DFT results

Task: estimate the hybrid DFT (HSE06) result for Cl migration by the vacancy mechanism in HfSiO4 [I41/amd] (path: the lowest for long-range travel, on O's site, paired with a vacancy of O, charge +1) (remark: not checked against measurements).
Answer: lowest principal value of the elastic dipole difference, saddle point minus orientation-averaged ground state (positive = expansive) -11.0 eV, second-largest eigenvalue of the migration dipole tensor P_sad − ⟨Pgs⟩, ground state averaged over its orientations, positive sign for dilation -4.1 eV and largest principal value of the saddle-point elastic dipole tensor relative to the orientationally averaged ground-state dipole tensor (positive for lattice expansion) 14.1 eV